Computed values

bare amorphous InGaZnO4, surface Zn atom (bonded to 3 O, and to N of the adsorbate; 1.5 Å below the adsorbate-free surface's top heavy atom) beside intact adsorbed Zr(NMe2)4, coverage 0.86 per nm² / r²SCAN ΔSCF on r²SCAN+rVV10 geometries (remark: its lab check passed, but had no case like this; one small patch, and a learned potential made the glass; partly dissociated, with a bond stretched by over 18%) / Zn 2p3/2 core-level shift with respect to the substrate line: 0.29 eV / initial-state component of the Zn 2p3/2 binding energy shift with respect to the substrate line: 0.45 eV / final-state contribution to the Zn 2p3/2 core-level shift relative to the substrate peak: -0.16 eV
diffusion of the O vacancy along the (101) twin boundary in monoclinic ZrO2, charge +2 / DD-PBE0 (remark: not checked against measurements; no finite-size charge correction) / migration barrier E$_{m}$, [010] direction: 1.36 eV / migration barrier E$_{m}$, [-101] direction: 0.77 eV / lowest-direction migration energy relative to bulk: 0.03 eV
zinc-blende GaP [F-43m, no. 216], O$_{\mathrm{P}}$-Zn$_{\mathrm{Ga}}$ associate, net spin 0 μB at charge 0 and 1 μB at charge -1 / r²SCAN + one-dimensional multiphonon theory with HSE06 coupling (remark: one charge is never the lowest (negative U); one vibration describes it poorly; from an extrapolated curve; such values missed their lab check badly, and real capture can be far faster) / σ$_{n}$ (direct multiphonon, 300 K, q = 0): 1.4e-14 cm²
fcc Ir(111) / D513 Ni2Al3(11-20) junction, listed from the bottom up, matched at 11:2 surface cells, strained by up to 2.6%, each crystal's close-packed rows turned from the last one's by 2° / r2SCAN (remark: this method missed its lab check; an idealized interface) / work of adhesion between bottom Ir and top Ni$_{2}$Al$_{3}$: 4.29 J m-2
gas-phase reaction Zr(CH2tBu)(NMe2)3 → Zr(NMe2)3 + CH2tBu / a collision-limit estimate on CCSD(T)//PBE0-D3(BJ) (remark: not checked against measurements) / common logarithm of an upper bound on the high-pressure-limit rate constant in s⁻¹ at 200 °C: -12.4 / common logarithm of an upper bound on the high-pressure-limit rate constant in s⁻¹ at 300 °C: -6.7 / common logarithm of an upper bound on the high-pressure-limit rate constant in s⁻¹ at 400 °C: -2.7
amorphous InGaO_x (In/Ga = 3/1), O atom (neighbours In at 2.08 Å (which has 5 O), In at 2.08 Å (5 O), In at 2.13 Å (6 O)), defect-free, quenched sample 2, 1 eV broadening, energy scale calibrated to ZnO's measured peak / LAK with a full core hole on r²SCAN geometries (remark: not checked against measurements; a learned potential made the glass) / O K-edge absorption cross section at the 1st of 3 peaks: 1.05 Mb / X-ray absorption cross-section σ at the 2nd of 3 O K-edge peaks: 0.58 Mb / O K-edge XANES peak cross-section (peak 3 of 3): 0.49 Mb
H–Si(100)(2×1) with one Si–H bond per dimer atom, surface Si atom (bonded to H and 2 Si, and to O of the adsorbate; level with the adsorbate-free surface's top heavy atom) beside reacted MoO2Cl2 (split into Cl2HMoO (with H from the slab, on Si) and O (on Si)), coverage 0.85 per nm² / r²SCAN on r²SCAN+rVV10 geometries (remark: other products may be lower) / ground-state q$_{Bader}$(Si): 1.44 e / atoms-in-molecules (AIM) charge on Si with the core vacancy present and its charge counted: 0.48 e
gas-phase dissociative electron attachment e⁻ + Ir(chd) → Ir⁻ + chd, chd: 1,3-cyclohexadiene / r²SCAN-D4//ωB97X-D3(BJ) (remark: not checked against measurements) / thermochemical reaction threshold ΔE(0 K): 1.06 eV
glassy SiO_x at x = 1.75 (Si$_{40}$O$_{70}$ structural model), reaction Si-O + HF → Si-F + H-O of one molecule with one Si-O bond, at one 1.63 Å bond picked as typical, with the attacked Si bonded to 3 O and 1 Si, and the leaving O to 2 Si at an angle of 147° to the bond / r²SCAN on r²SCAN+rVV10 geometries (remark: barely checked against measurements; the glass is a bond-switching model; probably about 0.2 eV too low, to judge by coupled cluster on molecules; the attacked bond doesn't fully break) / energy of the activated complex relative to the free gas and the bare glass: 1.33 eV / reaction barrier measured from the molecule's most stable state beside the bond: 1.58 eV
the aqueous cleavage of the Si-C bond of Si(CH3)2(OH)-CH3 (a cluster model of a low-k organosilicate) by water, 3 further explicit waters, in pure water, dissociative path / ωB97M-V/SMD//B3LYP-D4 (remark: this method missed its lab check) / ΔG of the reactant complex vs. separated reactants (25 °C): 16.5 kJ/mol / Gibbs energy of the first transition state relative to the separated reactants (Si-C breaks and 3 H transfers, 25 °C): 205.7 kJ/mol / free-energy change at 25 °C from the separated reactants to the intermediate with the bond broken and the site left vacant: 113.7 kJ/mol / Gibbs free energy change from the separated reactants to the product complex at 25 °C: -84.4 kJ/mol
the reaction Mo(C6H6)* + O* → Mo(cyclo[CCHCHCHCHCH])* + OH* on Mo(111) / RPBE//rev-vdW-DF2 / energy barrier measured from the isolated adsorbed reactants: 1.60 eV
the reaction SiBr2Cl* → SiBr2* + Cl* on Si-terminated Mo3Si(110) / harmonic transition-state theory on rev-vdW-DF2 (remark: this method missed its lab check on barriers) / 200 °C forward rate constant, log10(k/s⁻¹): 8.2 / 300 °C forward rate constant, log10(k/s⁻¹): 9.0 / 400 °C forward rate constant, log10(k/s⁻¹): 9.6 / log10(k$_{rev}$/s⁻¹) at 300 °C, per site at unit coverages: 10.7